Computed values

PBE predicts that a (10-10) film of AuCuSn2 (about 8 Å thick, with Sb for the outermost Sn) has a DOS near E_F (about ±0.2 eV) of 0.395 states/eV per atom. PBE predicts that the LaSb2 (110) surface [Cmce] (9.0 Å film) (remark: doubtful) has a DOS near E_F (about ±0.2 eV) of 0.400 states/eV per atom.